Computed values

NaPt2BeB in Fdd2; DFT-PBE; heat of formation -0.43 eV atom⁻¹